| Formula | Space group | System | Functional | Result |
|---|---|---|---|---|
| ordered InP$_{0.75}$As$_{0.25}$ | P3m1 | - | PBEsol | lattice constant a 4.184 Å; lattice constant c 13.75 Å; density 4.996 g/cm³; mean distance to the nearest neighbour 2.559 Å |
| In3AsSb2 | I-4m2 | - | PBEsol | lattice constant a 4.520 Å; lattice constant c 19.07 Å; density 5.652 g/cm³; mean distance to the nearest neighbour 2.743 Å; shortest distance from As to its first shell of neighbours 2.683 Å; longest distance from As to its first shell of neighbours 2.683 Å |
| ordered Sn$_{0.25}$Si$_{0.25}$Ge$_{0.5}$ | P3m1 | under biaxial strain of -0.75% in the (0001) plane | PBEsol | lattice constant a 4.070 Å; lattice constant c 20.42 Å; density 4.967 g/cm³; mean distance to the nearest neighbour 2.469 Å; shortest distance from Sn to its first shell of neighbours 2.562 Å; longest distance from Sn to its first shell of neighbours 2.648 Å |
| In$_{5}$AlAs$_{6}$ | Cm | +1.5% [100] uniaxial strain | r2SCAN | lattice constant a 22.27 Å; lattice constant b 4.265 Å; lattice constant c 7.366 Å; density 5.254 g/cm³; mean distance to the nearest neighbour 2.585 Å; shortest distance from In to its first shell of neighbours 2.617 Å |
| tetragonal lanthanum silver vanadium oxide LaAgV2O6 | P4/mmm | - | PBE | lattice constant a 3.845 Å; lattice constant c 7.714 Å; density 6.474 g/cm³; mean distance to the nearest neighbour 2.063 Å; shortest distance from V to its first shell of neighbours 1.840 Å; longest distance from V to its first shell of neighbours 2.017 Å |
| MgTiNi2Bi2 | R3m | +2% biaxial strain in the (0001) plane | PBEsol | lattice constant a 4.378 Å; lattice constant c 20.85 Å; density 8.745 g/cm³; mean distance to the nearest neighbour 2.565 Å; shortest distance from Mg to its first shell of neighbours 2.705 Å; longest distance from Mg to its first shell of neighbours 3.086 Å |
| In$_{2}$CO | R$\bar{3}$m | -0.8% [0001] uniaxial strain | PBE | lattice constant a 3.434 Å; lattice constant c 16.40 Å; density 7.666 g/cm³; mean distance to the nearest neighbour 2.379 Å; shortest distance from O to its first shell of neighbours 2.471 Å; longest distance from O to its first shell of neighbours 2.471 Å |
| Si3Ge3N8 | Pm | +2.4% biaxial strain in the (001) plane | PBE | lattice constant a 8.057 Å; lattice constant b 3.086 Å; lattice constant c 7.841 Å; density 4.106 g/cm³; mean distance to the nearest neighbour 1.784 Å; shortest distance from Si to its first shell of neighbours 1.739 Å |